{"formula": "HgCd2Se2Te", "sg": "Cm", "case": "Hg_Cd⁰ defect (next to 2 Se and 2 Te), 36 atoms per supercell, pure elements as reference", "xc": "DFT (LDA)", "remark": "doubtful: it includes the strain energy of another functional's geometry", "energy of formation [eV]": 0.54}
{"formula": "Al5Ru6P", "sg": "Immm", "case": "Al_Ru⁰ defect (next to 6 Al, 2 P and 6 Ru), 24 atoms per supercell, pure elements as reference", "xc": "PET-OMat-S (machine-learned potential)", "energy of formation [eV]": 0.22}
{"formula": "Zr2HfN", "sg": "Cmc2_1", "case": "V_Hf⁰ defect, 32 atoms per supercell, pure elements as reference", "xc": "DFT (r2SCAN)", "energy of formation [eV]": 4.02}
{"formula": "V3W", "sg": "Fm-3m", "case": "neutral H interstitial, 32-atom cell, W-rich", "xc": "DFT (r2SCAN)", "energy of formation [eV]": -0.26}
{"formula": "NbLaBa2O6", "sg": "I4/m", "case": "V_La⁰ defect, 40 atoms per supercell, pure elements as reference", "xc": "SevenNet-l3i5 (machine-learned potential)", "energy of formation [eV]": 11.03}
{"formula": "VRbSe2", "sg": "Fddd", "case": "v_Rb⁰ defect, 32 atoms per supercell, pure elements as reference", "xc": "DFT (r2SCAN)", "remark": "doubtful", "energy of formation [eV]": 2.19}
{"formula": "SnRh2RuSc4", "sg": "R-3m", "case": "V_Sc⁰ defect (11-fold site), 32 atoms per supercell, pure elements as reference", "xc": "DFT (r2SCAN)", "energy of formation [eV]": 2.40}
{"formula": "InK2CsCl6", "sg": "R3", "case": "V_In⁰ defect, 40 atoms per supercell, pure elements as reference", "xc": "MACE-MPA-0 (machine-learned potential)", "energy of formation [eV]": 6.55}